DFT results

We ran LDA on KHCl₂ (R3̄m) and found that its calculated minimum direct band gap is 5.335 eV.
When KAuS₂ (Pmmm) is calculated with HSE06, the calculated minimum direct band gap is 1.907 eV.
When KRhO2 (Fd-3m) is calculated with HSE06, the calculated minimum direct band gap is 3.307 eV.
When spinel zinc gallate (+1.5% strain applied along the [110] axis) is calculated with r2SCAN, the calculated minimum direct band gap is 3.319 eV.